Simulation summary

(110) cleavage through a layer of substitutional Cu on Ni sites in nickel monoaluminide (Pm-3m) (areal density of Cu 2.16 per nm² (1 every 4 planar primitive cells), neutral cell, cut across a 2.02 Å interlayer gap, mixed Ni/Al termination on each face) was studied in r2SCAN+rVV10 on r2SCAN geometries (remark: not checked against measurements), where its segregation energy per Cu atom from the bulk to the relaxed fracture surface (negative for an embrittler) equals -0.37 eV, its change in relaxed work of separation ΔW$_{sep}$/W$_{sep}$,0 relative to the pure crystal equals -3.2 % and its relaxed W$_{sep}$ (total for the two surfaces) equals 3.90 J m⁻².